monoclinic HfO2 in P2_1/c, zirconium atom occupying a hafnium lattice site next to a zirconium atom occupying a hafnium lattice site, charge 0; DFT-r2SCAN; q_Bader(Hf) averaged over 2 atoms 5.0 Å from the defect center: 2.65 e